Computed values

Task: estimate the optB88-vdW//rev-vdW-DF2 result for atomic O adsorbed on Mo(110) (remark: the same calculation in rev-vdW-DF2 missed its lab check).
Answer: ΔE_form (ref. H₂O(g) and H₂(g)) -1.91 eV

Q: What does optB88-vdW//rev-vdW-DF2 give for COOH adsorbed on Ni-terminated δ-Ni₂Si(100) (axes b < a < c) (remark: the same calculation in rev-vdW-DF2 missed its lab check)?
A: The formation energy w.r.t. H₂O(g) + CH₄(g) + H₂(g) is 1.17 eV.

Q: What does r2SCAN+rVV10//rev-vdW-DF2 give for CH₂CC on O-precovered Ru(0001) (3.9 O/nm²) (simulation cell of 1.02 nm² in the surface plane) (remark: the same calculation in rev-vdW-DF2 missed its lab check on clean surfaces)?
A: The ΔE_form (ref. CH₄(g) and H₂(g)) is 3.83 eV and the adsorption energy relative to that on the clean surface (positive = destabilized) is 0.57 eV.

Q: What does rev-vdW-DF2 give for chain-C6 adsorbed on Ru/Si-terminated CsCl-type RuSi(110) (chain-C6: a chain of bare carbon atoms) (remark: this method missed its lab check)?
A: The ΔE_form (ref. CH₄(g) and H₂(g)) is 11.76 eV.

Task: estimate the HISS result for F_O in a-InGaZnO₄ (cooling rate 270 K/ps) (on the oxygen site formerly bound to gallium at 1.90 Å, zinc at 1.98 and 2.05 Å and indium at 2.19 Å, Fermi energy at the conduction band edge, with respect to ½F₂ and ½O₂) (remark: a learned potential made the glass; not checked against measurements; one site in one model; includes a lasting rearrangement of the glass).
Answer: formation energy in charge state -1 0.51 eV

Task: estimate the optB88-vdW//rev-vdW-DF2 result for PH/Rh(211) (remark: the same calculation in rev-vdW-DF2 missed its lab check).
Answer: ΔE_form (ref. PH₃(g) and H₂(g)) -2.76 eV

Q: What does r2SCAN+rVV10//rev-vdW-DF2 give for BBB* on Si-terminated CoSi₂(111) (remark: the same calculation in rev-vdW-DF2 missed its lab check; a pose that displaces a surface atom is lower)?
A: The ΔE_form (ref. BH₃(g) and H₂(g)) is -1.20 eV.

Task: estimate the rev-vdW-DF2 result for CH₃CH(ads) on PtSi(011) (b < a < c setting) with outermost Si layer (remark: this method missed its lab check).
Answer: ΔE_form (ref. CH₄(g) and H₂(g)) 1.48 eV

Task: estimate the r2SCAN+rVV10//rev-vdW-DF2 result for SiH3SiH2 adsorbed on Si-terminated tetragonal MoSi2(112) precovered with 7.3 O per nm² (1.24 nm² cell) (remark: the same calculation in rev-vdW-DF2 missed its lab check on clean surfaces; the surface itself rearranges; the layer rearranges into a lower form than its reference; the layer has a lower arrangement that the search missed; may include a further rebuilding of the surface).
Answer: ΔE_form (ref. SiH₄(g) and H₂(g)) -0.71 eV and adsorption energy relative to that on the clean surface (positive = destabilized) 0.25 eV

Task: estimate the r2SCAN+rVV10//rev-vdW-DF2 result for CH₂CH adsorbed on the Co/Si termination of CoSi(100) (remark: the same calculation in rev-vdW-DF2 missed its lab check; the slab's lower magnetic state isn't used).
Answer: ΔE_form (ref. CH₄(g) and H₂(g)) 1.52 eV

Task: estimate the rev-vdW-DF2 result for Nb(cyclo[CCHCHCHCH])(CO)4 adsorbed on Si-terminated NbSi2(10-12) (remark: this method missed its lab check; the surface itself rearranges; some starts fell apart, so it may be short-lived).
Answer: E_f (vs. Nb(s), CH₄(g), H₂O(g), H₂(g)) 11.50 eV

Q: What does HSE06 (relaxed in HSE06) give for an O vacancy with one H inside, in amorphous InZnO (cation ratio In:Zn = 1:3) (mean over sites, EF = E_CBM, vs. ½O₂ and ½H₂) (remark: a learned potential made the glass; not checked against measurements)?
A: The formation energy in charge state +1 is 2.87 eV.

Q: What does RPBE//rev-vdW-DF2 give for TiI₂ adsorbed on the Si/Ti termination of Ti₅Si₃(0001) (remark: the same calculation in rev-vdW-DF2 missed its lab check; its magnetic state may differ from rev-vdW-DF2's; some starts fell apart, so it may be short-lived)?
A: The energy of formation from Ti(s), HI(g) and H₂(g) is -4.13 eV.

Q: What does r2SCAN+rVV10//rev-vdW-DF2 give for CCHCHCHO/W(110) (remark: the same calculation in rev-vdW-DF2 missed its lab check)?
A: The formation energy w.r.t. CH₄(g) + H₂O(g) + H₂(g) is 2.51 eV.

Task: estimate the RPBE//rev-vdW-DF2 result for cyclo[CH2CH2CH2CH2CH] adsorbed on Ni(111) (remark: the same calculation in rev-vdW-DF2 missed its lab check).
Answer: ΔE_form (ref. CH₄(g) and H₂(g)) 5.58 eV

Q: What does optB86b-vdW on r2SCAN geometries give for a neutral Al-site vacancy in RuAl [Pm3̄m] (rich limits from the elemental reference phases or the onset of spontaneous vacancy formation, neglecting secondary compound phases) (remark: not checked against measurements; the vacancy wasn't relaxed in its final electronic state; the vacancy reconstructs)?
A: The defect formation energy (Ru-rich) is 2.45 eV and the defect formation energy (Al-rich) is 3.70 eV.